intermetallic TiCu₃ in P6₃/mmc by r2SCAN => density 7.744 g/cm³, mean distance to the nearest neighbour 2.580 Å, lattice constant a 5.314 Å, lattice constant c 4.183 Å, mean distance from the Cu site to its 12 nearest neighbours 2.621 Å